Computed values

| Compound | Case | Method | Remark | Ru 3d5/2 relative binding energy (substrate line set to zero) [eV] |
|---|---|---|---|---|
| bare RuAl(110) | surface Ru atom (bonded to 6 Al and 4 Ru, and to Cl of the adsorbate; level with the adsorbate-free surface's top heavy atom; one of 2 alike) beside reacted HfCl4 (split into Cl3Hf (on Al and Ru) and Cl (on Al and Ru)), coverage 1.00 per nm² | PBEsol ΔSCF on r2SCAN+rVV10 geometries | its lab check passed, but had no case like this; other products may be lower | -0.02 |